| compound | system | method | net spin on all the Fe atoms [electrons] | net spin on all the Ga atoms [electrons] | net spin on all the N atoms [electrons] | net spin on all the Zn atoms [electrons] |
|---|---|---|---|---|---|---|
| GaN | Zn-Fe pair (Zn_Ga–Fe_Ga), Q = 0, S = 2, ~C1 | HSE06 | 3.84 | 0.12 | 0.05 | -0.01 |